First-principles data

At the PBEsol at r2SCAN's lattice level, a S substitutional on N neighboring a B substitutional on Ga (S_N–B_Ga) in hexagonal gallium nitride (charge +1, Cs symmetry, local vibrational mode: the highest of 8) shows a wave number within the harmonic approximation of 813 cm^-1.
At the PBEsol at r2SCAN's lattice level, a Si substitutional on Y neighboring a N substitutional on O (Si_Y–N_O) in cubic yttrium oxide (charge 0, C1 symmetry, local vibrational mode: the 2nd highest of 4, mainly a stretch of O-Si) (remark: its lab check passed, but had no case like this) shows a wave number within the harmonic approximation of 678 cm^-1.
According to r2SCAN+rVV10, the band of the symmetric C-H stretch of CH3 bonded to O (one mode per cell) at the reacting site after the step O-H* + SiMe3(OMe) → O-SiMe2(OMe)* + CH4 on (101) surface of α-cristobalite SiO₂ with 4.9 Q³ silanols/nm² (1.6 nm² surface cell) (remark: such values missed their lab check in r2SCAN+rVV10; the product may have lower forms) has a wave number (harmonic) of 3006 cm^-1, a ν_anh (Morse estimate) of 2876 cm^-1 and a harmonic band position after H → D exchange of 2152 cm^-1.
According to r2SCAN+rVV10, the band of the Ge-Cl stretch of Cl bonded to Ge (one mode per cell) at the reacting site after the step SiH2Cl2(g) → SiH2Cl* + Cl* (at two bonded surface atoms (bare Ge and bare Ge)) on H/Si(110) (H-capped everywhere but the reacting site) (1.3 nm² surface cell) (remark: the product may have lower forms; less sure, as it couples to atoms that were held) has a wave number (harmonic) of 367 cm^-1 and a harmonic band position after H → D exchange of 362 cm^-1.
According to GGA-PBEsol, the band of the Al-O stretch of O bonded to two Al and Hf (one mode per cell) at the reacting site after the step O-H* + HfCl4 → O-HfCl3* + HCl on amorphous Al2O3 with 7.2 OH per nm² (1.1 nm² cell) (remark: such values missed their lab check in r2SCAN+rVV10; one small patch, and a learned potential made the glass; other bonds also changed, which the equation doesn't show; the product may have lower forms) has a wave number (harmonic) of 666 cm^-1.
According to GGA-PBEsol, the band of the Si-H stretch of SiH3 bonded to O (the highest in wavenumber of 3 such; one mode per cell) at the reacting site after the step O-H* + SiH3(NiPr2) → O-SiH3* + HNiPr2 on amorphous InGaZnO4 with 6.9 OH per nm² (1.2 nm² cell) (remark: such values missed their lab check in r2SCAN+rVV10; one small patch, and a learned potential made the glass; the product may have lower forms) has a wave number (harmonic) of 2156 cm^-1.
According to HSE, a B monovacancy neighboring a C substitutional on B (V_B–C_B) in h-boron nitride [P6₃/mmc] (at the measured lattice, charge 0, Cs symmetry, local vibrational mode: the only one, mainly a stretch of N-C) (remark: may lie within the host's longitudinal optical band) has a wave number within the harmonic approximation of 1599 cm^-1.
According to r2SCAN+rVV10, a gain peak (mostly the antisymmetric C-H stretch of CH3 bonded to In) in the infrared difference spectrum (after less before, reacting groups only, field normal to the surface, 20 cm-1 line width) of the step InMe3 → InMe2* + Me* on bare Rh(111) surface (1.0 nm² surface cell) (remark: such values missed their lab check in r2SCAN+rVV10; the product may have lower forms) has a wave number (harmonic) of 3122 cm^-1.
At the RPBE at r2SCAN's lattice level, interstitial H in zinc-blende ZnS [F-43m] (charge +1, C3v symmetry, local vibrational mode: the highest of 4 found about its light atoms, mainly a stretch of S-H) shows a harmonic wavenumber for a supercell of 64 lattice sites with single-k-point sampling of 2604 cm^-1.
At the rev-vdW-DF2 level, the band of the rock of CH3 bonded to Si (mixed with the rock of CH3 bonded to Ru and Si; one mode per cell) at the reacting site after the step SiHMe3 → SiMe3* + H* on bare Ru(0001) surface (1.0 nm² surface cell) (remark: such values missed their lab check in r2SCAN+rVV10; the product may have lower forms) shows a wave number (harmonic) of 804 cm^-1.
According to RPBE at r2SCAN's lattice, Zr on Hf's site next to interstitial H in HfO2 [Pca21] (charge +1, C1 symmetry, local vibrational mode: the 3rd highest of 3, a bend or wag of H across its bond to O) (remark: may lie within the host's longitudinal optical band) has a wave number within the harmonic approximation of 796 cm^-1.
According to PBEsol at r2SCAN's lattice, interstitial N neighboring interstitial N (Nᵢ–Nᵢ) in wurtzite aluminum nitride (charge +2, Cs symmetry, local vibrational mode: the 2nd highest of 4, shared by the defect's N and N) has a wave number within the harmonic approximation of 1338 cm^-1.
According to HSE06 at r2SCAN's lattice, an Al substitutional on Zn neighboring an Ag substitutional on Zn (Al_Zn–Ag_Zn) in zincite (zinc oxide) (charge 0, C1 symmetry, local vibrational mode: the 2nd highest of 8) (remark: its lab check passed, but had no case like this) has a wave number within the harmonic approximation of 695 cm^-1.
According to r2SCAN+rVV10, the band of the umbrella of CH3 bonded to Si (3 modes per cell) at the reacting site after the step SiMe3(NMe2) → SiMe3* + NMe2* on bare InP(110) surface with no adsorbates (1.5 nm² surface cell) (remark: the product may have lower forms) has a harmonic vibrational frequency (intensity-weighted average) of 1238 cm^-1 and a harmonic band position after H → D exchange of 978 cm^-1.
According to GGA-PBEsol, B at a substitutional site neighboring As at a substitutional site (B_Ge–As_Ge) in diamond-cubic germanium (at the measured lattice, charge 0, C3v symmetry, local vibrational mode: the 2nd highest of 2) has a harmonic wavenumber for a supercell of 64 lattice sites with single-k-point sampling of 462 cm^-1.
At the r2SCAN+rVV10 level, a gain peak (mostly the umbrella of CH3 bonded to Si) in the infrared difference spectrum (after less before, reacting groups only, field normal to the surface, 20 cm-1 line width) of the step SiMe3Cl → SiMe3* + Cl* on bare TiN(100) surface with no adsorbates (1.2 nm² surface cell) (remark: such values missed their lab check in r2SCAN+rVV10; the product may have lower forms) shows a wave number (harmonic) of 1299 cm^-1.
According to GGA-PBEsol, the band of the antisymmetric N-H stretch of weakly hydrogen-bonded NH2 bonded to Hf and Si (one mode per cell) at the reacting site after the step N-H* + HfCl4 → N-HfCl3* + HCl on amorphous Si₃N₄ slab bearing 4.3 NH₂ and 4.3 NH per square nanometer of surface (1.2 nm² surface cell) (remark: such values missed their lab check in r2SCAN+rVV10; one small patch, and a learned potential made the glass; the product may have lower forms) has a wave number (harmonic) of 3443 cm^-1.
According to HSE06 at r2SCAN's lattice, a Si substitutional on Ge neighboring a F substitutional on O (Si_Ge–F_O) in α-quartz germanium dioxide (charge +1, C1 symmetry, local vibrational mode: the highest of 9) (remark: its lab check passed, but had no case like this; may lie within the host's longitudinal optical band) has a wave number within the harmonic approximation of 1063 cm^-1.
According to r2SCAN+rVV10, the band of the bend of CH bonded to two C and two Mo (mixed with the C-C stretch of CH bonded to two C and two Mo; the 3rd highest in wavenumber of 7 such; 2 modes per cell) at the reacting site after the step RuCp2 → Ru(C5H5)* + C5H5* on bare Mo(110) surface (1.1 nm² surface cell) (remark: such values missed their lab check in r2SCAN+rVV10; the product may have lower forms) has a harmonic vibrational frequency (intensity-weighted average) of 1236 cm^-1 and a harmonic band position after H → D exchange of 1069 cm^-1.
At the r²SCAN level, N on S's site next to interstitial H in 2H-WS2 [P63/mmc] (2H polytype, at the measured lattice, charge 0, C3v symmetry, local vibrational mode: the 2nd highest of 4, a bend or wag of H across its bond to N, 2-fold degenerate) shows a wave number within the harmonic approximation of 908 cm^-1, a harmonic vibrational frequency ω calculated with the smaller number of displacements used for comparing DFT functionals of 911 cm^-1, a wavenumber ν̃ in the harmonic approximation for ²H on the defect's H site of 699 cm^-1 and a harmonic frequency ω with nitrogen-15 substituted for the defect's nitrogen-14 atom of 905 cm^-1.
At the PBEsol at r2SCAN's lattice level, S on C's site next to interstitial H in C [Fd-3m] (charge +1, C3v symmetry, local vibrational mode: the highest of 2, mainly a stretch of S-H) shows a wave number within the harmonic approximation of 3029 cm^-1.